Within r2SCAN meta-GGA, a neutral missing Ge atom (VGe) (next to 2 Ge and 2 Si) in ordered Si0.5Ge0.5 in P-4m2 (64-atom simulation cell) (remark: doubtful: the moment doesn't fit the electron count, so bands are partly filled on this k-mesh) is found to have a total magnetic moment per cell of 0.750 μ_B and a largest atomic spin magnetic moment of 0.136 μ_B.
Within DFT (PBEsol), a substitutional Ir impurity at the Cu site (IrCu) in stannite copper zinc germanium sulfide in I-42m (1/8 substitution) (remark: doubtful: the moment doesn't fit the electron count, so bands are partly filled on this k-mesh) is found to have a total magnetic moment per cell of 0.667 μ_B and a largest atomic spin magnetic moment of 0.265 μ_B.
Within DFT (PBEsol), neutral interstitial Xe (Xe_i) in LiRuF6 in P312 (24-atom simulation cell) is found to have a total magnetic moment per cell of 6.999 μ_B and a largest atomic spin magnetic moment of 1.997 μ_B.
Within r2SCAN+rVV10, a substitutional Ni impurity at the Pd site (NiPd) (site 2 of 4) in LaY2Pd9 in P4/mmm (1/18 substitution) (remark: doubtful) is found to have a total magnetic moment per cell of 0.825 μ_B and a largest atomic spin magnetic moment of 0.713 μ_B.
Within HSE06 hybrid DFT, a neutral I-on-Mn antisite (IMn) in Rb2MnI6 in Fm-3m (36-atom simulation cell) is found to have a total magnetic moment per cell of 10 μ_B and a largest atomic spin magnetic moment of 4.222 μ_B.
A substitutional Te impurity at the P site (TeP) (site 2 of 2) in KNaMg2P2 in P4mm (1/8 substitution) was studied in mTASK (remark: doubtful: the k-mesh, or the interpolation on it, may be too coarse), where its total magnetic moment per cell equals 1 μ_B and its largest atomic spin magnetic moment equals 0.025 μ_B.
Within r2SCAN meta-GGA, Na substituting for In in orthorhombic LaInO3 in Pnma (1 in 8) is found to have a total magnetic moment per cell of 2 μ_B and a largest atomic spin magnetic moment of 0.197 μ_B.
Within r2SCAN meta-GGA, a substitutional Mo impurity at the Ca site (MoCa) in orthorhombic calcium zirconate (1/8 substitution) is found to have a total magnetic moment per cell of 4 μ_B and a largest atomic spin magnetic moment of 2.477 μ_B.
Within rev-vdW-DF2, Ga substituting for Mg (site 2 of 2) in beta-MgMoO4 in C2/m (25% Ga) is found to have a total magnetic moment per cell of 1 μ_B and a largest atomic spin magnetic moment of 0.237 μ_B.
A neutral missing O atom (Va_O) (site 2 of 4) in Al2V2O7 in C2/c (44-atom simulation cell) was studied in r2SCAN meta-GGA, where its total magnetic moment per cell equals 10 μ_B and its largest atomic spin magnetic moment equals 1.805 μ_B.
Within vdW-DF2, a substitutional Zr impurity at the Sc site (ZrSc) (next to 5 Cl and 1 Co) in Sc7CoCl12 in R-3 (1/14 substitution) is found to have a total magnetic moment per cell of 0.999 μ_B and a largest atomic spin magnetic moment of 0.466 μ_B.
A substitutional Ta impurity at the Hf site (TaHf) in K2PbHfSe4 in P2/m (1/4 substitution) was studied in r2SCAN+rVV10, where its total magnetic moment per cell equals 1 μ_B and its largest atomic spin magnetic moment equals 0.613 μ_B.